DFT results

a collision-limit estimate on r2SCAN-D4//PBE0-D3(BJ) run on gas-phase reaction MoCl5(NHMe) → MoCl5 + NHMe (remark: not checked against measurements) finished: log10(k∞,max/s⁻¹) at 200 °C = 1.5, log10(k∞,max/s⁻¹) at 300 °C = 4.5, log10(k∞,max/s⁻¹) at 400 °C = 6.6